First-principles data

According to r2SCAN meta-GGA, CdFeC$_{2}$O$_{6}$ (space group R$\bar{3}$, rhombohedral) (antiferromagnetic order between adjacent (10$\bar{1}$0) planes) has a magnetic moment of 0.00 Bohr magnetons per atom. At the N12 level, Ti$_{4}$VGe$_{3}$ (space group I4/mcm, tetragonal) shows a density of states within about 0.4 eV of the Fermi energy of 0.945 states/eV per atom.